the reaction CH2C(C)CH* → CH2CCH* + C* on Ru(10-11) | RPBE//rev-vdW-DF2 (remark: not checked against measurements) | ΔE_rxn (species adsorbed separately): -0.66 eV
the reaction MoO(OH)Cl2* → MoOCl2* + OH* on Mo(321) | RPBE//rev-vdW-DF2 (remark: this method puts whole depositions too far uphill) | ΔE_rxn (species adsorbed separately): -0.51 eV